DFT results

compound; symmetry; case; method; remark; result
CdSnI4; -; sheet; DFT-PBE; -; "mean distance to the nearest neighbour 3.077 Å; height between the outermost atoms 3.623 Å; lattice constant a 4.429 Å; lattice constant b 7.790 Å; mean distance from the Cd site to its 6 nearest neighbours 3.053 Å"
ReMoO6; P4mm; on the lattice of WMoO6; DFT-PBEsol; doubtful; "mean distance to the nearest neighbour 1.821 Å; mean distance from the Re site to its 5 nearest neighbours 1.854 Å"
hexagonal tantalum(IV) carbide; P-6m2; on the lattice of MoC; DFT-PBEsol; -; "mean distance to the nearest neighbour 2.181 Å; mean distance from the Ta site to its 6 nearest neighbours 2.181 Å"
MnCoNi2; Pmmm; +1.5% biaxial strain in the (010) plane, other dimensions held; DFT-PBEsol; -; "mean distance to the nearest neighbour 2.465 Å; shortest distance from Ni to its first shell of neighbours 2.443 Å; longest distance from Ni to its first shell of neighbours 2.570 Å"
tetragonal C1 N2 Nb4; I4/mmm; +1.5% biaxial strain in the (001) plane, other dimensions held; DFT-r2SCAN; -; "mean distance to the nearest neighbour 2.148 Å; shortest distance from N to its first shell of neighbours 2.176 Å; longest distance from N to its first shell of neighbours 2.245 Å"
tetragonal In1 N5 Sc4; I4/m; +2% biaxial strain in the (001) plane, other dimensions held; DFT-r2SCAN; -; "mean distance to the nearest neighbour 2.245 Å; shortest distance from N to its first shell of neighbours 2.239 Å; longest distance from N to its first shell of neighbours 2.396 Å"
In4Al2P3Sb3; P3m1; +2.25% uniaxial strain along [0001], other dimensions held; DFT-PBEsol; -; "mean distance to the nearest neighbour 2.587 Å; shortest distance from P to its first shell of neighbours 2.387 Å; longest distance from P to its first shell of neighbours 2.616 Å"
hexagonal Nb1 Se4 V1; P-6m2; on the lattice of NbVS4; PBE+D3(BJ); -; "mean distance to the nearest neighbour 2.490 Å; mean distance from the Se site to its 3 nearest neighbours 2.490 Å"
monoclinic scandium sesquioxide; C2/m; on the lattice of Ga2O3; DFT-PBE; -; "mean distance to the nearest neighbour 2.014 Å; mean distance from the Sc site to its first shell of neighbours 2.081 Å"
Pd1 S6 Ta2; -; 2D form, +3.2% biaxial strain in its plane; DFT (LDA); -; "mean distance to the nearest neighbour 2.397 Å; height between the outermost atoms 3.520 Å; shortest distance from S to its first shell of neighbours 2.323 Å; longest distance from S to its first shell of neighbours 2.597 Å"
tetragonal O1 Sn2; I4_1/amd; on the lattice of Sn2N; DFT-PBEsol; -; "mean distance to the nearest neighbour 2.324 Å; mean distance from the O site to its 6 nearest neighbours 2.461 Å"
orthorhombic Ba1 Cd2 S3; Cmmm; on the lattice of SrCd2S3; DFT-PBEsol; -; "mean distance to the nearest neighbour 2.582 Å; mean distance from the Ba site to its 8 nearest neighbours 3.201 Å"
rhombohedral C7 Si6 Ti1; R3m; +1.5% uniaxial strain along [0001], other dimensions held; DFT-PBEsol; -; "mean distance to the nearest neighbour 1.906 Å; shortest distance from C to its first shell of neighbours 1.894 Å; longest distance from C to its first shell of neighbours 2.085 Å"
orthorhombic Si4 Ti1 W1; Amm2; +1.6% biaxial strain in the (001) plane, other dimensions held; DFT-PBE; -; "mean distance to the nearest neighbour 2.594 Å; shortest distance from Ti to its first shell of neighbours 2.674 Å; longest distance from Ti to its first shell of neighbours 2.727 Å"
monoclinic Mg1 O2 Sn1; Pm; on the lattice of CdSnO2; rev-vdW-DF2; -; "mean distance to the nearest neighbour 2.091 Å; mean distance from the Mg site to its 4 nearest neighbours 2.143 Å"
wurtzite beryllium monoxide; P6_3mc; +1.12% shear strain between [0001] and [11-20]; DFT-PBEsol; -; "mean distance to the nearest neighbour 1.643 Å; shortest distance from Be to its first shell of neighbours 1.643 Å; longest distance from Be to its first shell of neighbours 1.654 Å"
Hf3Mo3C2N4; P3m1; +1.5% biaxial strain in the (11-20) plane, other dimensions held; DFT (LDA); -; "mean distance to the nearest neighbour 2.218 Å; shortest distance from C to its first shell of neighbours 2.182 Å; longest distance from C to its first shell of neighbours 2.327 Å"
monoclinic B3 O10 Sb1 Zn4; Cm; on the lattice of Cd4SbB3O10; DFT-PBE; -; "mean distance to the nearest neighbour 1.590 Å; mean distance from the Zn site to its first shell of neighbours 2.373 Å"
trigonal C1 W1 Zr1; P3m1; -2.25% biaxial strain in the (11-20) plane, other dimensions held; DFT-r2SCAN; -; "mean distance to the nearest neighbour 2.157 Å; shortest distance from W to its first shell of neighbours 2.116 Å; longest distance from W to its first shell of neighbours 2.136 Å"
hexagonal Br2 Mo1 P2 V1; P-6m2; on the lattice of MoVP2Cl2; r2SCAN+rVV10; -; "mean distance to the nearest neighbour 2.502 Å; mean distance from the Br site to its 3 nearest neighbours 2.617 Å"
monoclinic Hf1 O8 Ti1 V2; Pm; -3% biaxial strain in the (001) plane, other dimensions held; DFT-PBEsol; -; "mean distance to the nearest neighbour 1.819 Å; shortest distance from Hf to its first shell of neighbours 1.918 Å; longest distance from Hf to its first shell of neighbours 2.094 Å"
Br1 C1 I1 Lu2 N1; -; 2D form; DFT-PBEsol; -; "mean distance to the nearest neighbour 2.137 Å; height between the outermost atoms 6.453 Å; lattice constant a 3.642 Å; lattice constant b 7.081 Å; mean distance from the Lu site to its first shell of neighbours 2.404 Å"
tetragonal Al1 Ga1 P2; P-4m2; on the lattice of AlGaAs2; DFT (LDA); -; "mean distance to the nearest neighbour 2.432 Å; mean distance from the P site to its 4 nearest neighbours 2.432 Å"
orthorhombic Mo2 Nb1 W2; Fmm2; +1.5% biaxial strain in the (001) plane, other dimensions held; DFT-PBEsol; -; "mean distance to the nearest neighbour 2.733 Å; shortest distance from W to its first shell of neighbours 2.717 Å; longest distance from W to its first shell of neighbours 3.237 Å"
berlinite AlPO4; P3121; +2.4% shear strain between [1-100] and [11-20]; DFT-PBE; -; "mean distance to the nearest neighbour 1.574 Å; shortest distance from P to its first shell of neighbours 1.538 Å; longest distance from P to its first shell of neighbours 1.540 Å"
trigonal Ga1 In2 S3 Se1; P3m1; +4.5% uniaxial strain along [11-20], other dimensions held; r2SCAN+D3(BJ); -; "mean distance to the nearest neighbour 2.471 Å; shortest distance from S to its first shell of neighbours 2.324 Å; longest distance from S to its first shell of neighbours 2.750 Å"
monoclinic barium bismuth oxide; C2/m; +1% uniaxial strain along [010], other dimensions held; DFT-r2SCAN; -; "mean distance to the nearest neighbour 2.264 Å; shortest distance from Bi to its first shell of neighbours 2.129 Å; longest distance from Bi to its first shell of neighbours 2.308 Å"
Br4 Cd1 Hg1; -; 2D form, on the lattice of CdHgCl4; DFT-PBE; -; "mean distance to the nearest neighbour 2.806 Å; height between the outermost atoms 3.343 Å; mean distance from the Br site to its 3 nearest neighbours 2.819 Å"
Cl4 Hg1 Mg1; -; 2D form; DFT-PBE; -; "mean distance to the nearest neighbour 2.573 Å; height between the outermost atoms 2.892 Å; lattice constant a 3.797 Å; lattice constant b 6.692 Å; mean distance from the Hg site to its 6 nearest neighbours 2.712 Å"
orthorhombic Al1 In1 N4 Sc2; Pmmm; +1.5% biaxial strain in the (001) plane, other dimensions held; DFT-PBE; -; "mean distance to the nearest neighbour 2.192 Å; shortest distance from N to its first shell of neighbours 2.115 Å; longest distance from N to its first shell of neighbours 2.379 Å"
tetragonal Co1 F6 K2 Ni1; P4/mmm; +1% biaxial strain in the (001) plane, other dimensions held; DFT-PBEsol; doubtful: the run may have ended in a false, metastable or unconverged electronic or spin state; "mean distance to the nearest neighbour 2.158 Å; shortest distance from Co to its first shell of neighbours 2.017 Å; longest distance from Co to its first shell of neighbours 2.019 Å"
Hf3ZrO8; P1; +1.5% shear strain between [010] and [001]; DFT-r2SCAN; -; "mean distance to the nearest neighbour 2.070 Å; shortest distance from O to its first shell of neighbours 2.030 Å; longest distance from O to its first shell of neighbours 2.276 Å"